DFT results

* rock salt hafnium(IV) carbide: r2SCAN meta-GGA mean atomic volume 12.5 Å³/atom
* ScZrN2 in R-3m: r2SCAN meta-GGA mean atomic volume 11.7 Å³/atom